Calculated properties

monoclinic zirconia (space group P2₁/c), Au atom occupying a Zr lattice site, charge 0, spin 1/2, about C1 symmetry, nucleus: Zr with 7 O at 2.05 to 2.29 Å, 2.12 Å from the atom with the most spin | PBEsol on HSE06 geometries (remark: this charge is never the stable one; the isotropic part is numerically unsure by about 3 MHz; the isotropic part lacks core polarization) | isotropic ⁹¹Zr hyperfine coupling a 8.88 MHz